{"compound": "CaTiO3", "space_group": "Cmcm", "system": "electrons", "method": "HSE06 with spin–orbit coupling", "S (300 K, doping 1e+18 cm⁻³) [μV/K]": -561, "S (300 K, doping 1e+19 cm⁻³) [μV/K]": -365, "S (300 K, doping 1e+20 cm⁻³) [μV/K]": -188, "S (300 K, doping 1e+21 cm⁻³) [μV/K]": -73}
{"compound": "monoclinic HfAsO₄F", "space_group": "C2/m, monoclinic", "system": "holes", "method": "r2SCAN with spin–orbit coupling", "remark": "The holes are so heavy that they may hop rather than move in bands, which the calculation assumes", "S (300 K, doping 1e+18 cm⁻³) [μV/K]": 794, "S (300 K, doping 1e+19 cm⁻³) [μV/K]": 595, "S (300 K, doping 1e+20 cm⁻³) [μV/K]": 397, "S (300 K, doping 1e+21 cm⁻³) [μV/K]": 197}
{"compound": "orthorhombic CuBSeS", "space_group": "I2₁2₁2₁, orthorhombic", "system": "holes", "method": "r2SCAN with spin–orbit coupling", "S (300 K, doping 1e+18 cm⁻³) [μV/K]": 520, "S (300 K, doping 1e+19 cm⁻³) [μV/K]": 331, "S (300 K, doping 1e+20 cm⁻³) [μV/K]": 189, "S (300 K, doping 1e+21 cm⁻³) [μV/K]": 102}
{"compound": "rhombohedral Y₂S₃O₁₂", "space_group": "R3̄c, rhombohedral", "system": "holes", "method": "r2SCAN with spin–orbit coupling", "remark": "The holes are so heavy that they may hop rather than move in bands, which the calculation assumes", "S (300 K, doping 1e+18 cm⁻³) [μV/K]": 762, "S (300 K, doping 1e+19 cm⁻³) [μV/K]": 564, "S (300 K, doping 1e+20 cm⁻³) [μV/K]": 367, "S (300 K, doping 1e+21 cm⁻³) [μV/K]": 174}
{"compound": "monoclinic Bi₂O₂Se", "space_group": "C2/c, monoclinic", "system": "holes", "method": "HSE06 with spin–orbit coupling", "S (300 K, doping 1e+18 cm⁻³) [μV/K]": 643, "S (300 K, doping 1e+19 cm⁻³) [μV/K]": 445, "S (300 K, doping 1e+20 cm⁻³) [μV/K]": 256, "S (300 K, doping 1e+21 cm⁻³) [μV/K]": 115}
{"compound": "BeSnP2", "space_group": "I-42d", "system": "electrons", "method": "HSE06 with spin–orbit coupling", "S (300 K, doping 1e+18 cm⁻³) [μV/K]": -465, "S (300 K, doping 1e+19 cm⁻³) [μV/K]": -270, "S (300 K, doping 1e+20 cm⁻³) [μV/K]": -101, "S (300 K, doping 1e+21 cm⁻³) [μV/K]": -44}
{"compound": "Ba3Sc2O5S", "space_group": "P4/mmm", "system": "holes", "method": "r2SCAN with spin–orbit coupling", "S (300 K, doping 1e+18 cm⁻³) [μV/K]": 577, "S (300 K, doping 1e+19 cm⁻³) [μV/K]": 380, "S (300 K, doping 1e+20 cm⁻³) [μV/K]": 195, "S (300 K, doping 1e+21 cm⁻³) [μV/K]": 76}
{"compound": "MoP4", "space_group": "C2/c", "system": "holes", "method": "HSE06 with spin–orbit coupling", "S (300 K, doping 1e+18 cm⁻³) [μV/K]": -10, "S (300 K, doping 1e+19 cm⁻³) [μV/K]": 111, "S (300 K, doping 1e+20 cm⁻³) [μV/K]": 84, "S (300 K, doping 1e+21 cm⁻³) [μV/K]": 22}